First-principles data

Formula  Space group  Functional  Result
WTa<sub>2</sub>Ba<sub>4</sub>O<sub>12</sub>  R3m  r²SCAN  mean on site force constant (Ba) 109 N/m; mean on site force constant (Ta) 529 N/m; mean on site force constant (W) 710 N/m; mean on site force constant (O) 204 N/m
SrBaS<sub>2</sub>  R-3m  r2SCAN+rVV10  mean on site force constant (Ba) 81 N/m; mean on site force constant (Sr) 78 N/m; mean on site force constant (S) 71 N/m
AuCuS  Cmcm  r²SCAN  mean on site force constant (Cu) 88 N/m; mean on site force constant (Au) 137 N/m; mean on site force constant (S) 199 N/m
Y<sub>3</sub>O<sub>4</sub>Br  Cmcm  r²SCAN  mean on site force constant (Y) 250 N/m; mean on site force constant (O) 177 N/m; mean on site force constant (Br) 42 N/m
NiYGe<sub>2</sub>  Cmcm  r²SCAN  mean on site force constant (Y) 90 N/m; mean on site force constant (Ni) 151 N/m; mean on site force constant (Ge) 140 N/m
Ba3CrZr2O9  C2/m  r2SCAN+U  mean on site force constant (Ba) 112 N/m; mean on site force constant (Cr) 323 N/m; mean on site force constant (Zr) 337 N/m; mean on site force constant (O) 160 N/m
Li<sub>2</sub>CsCl<sub>3</sub>  Pbcn  r2SCAN+rVV10  mean on site force constant (Cs) 23 N/m; mean on site force constant (Li) 53 N/m; mean on site force constant (Cl) 51 N/m
Sn<sub>2</sub>OF<sub>2</sub>  C2/m  r2SCAN+rVV10  mean on site force constant (Sn) 173 N/m; mean on site force constant (O) 189 N/m; mean on site force constant (F) 59 N/m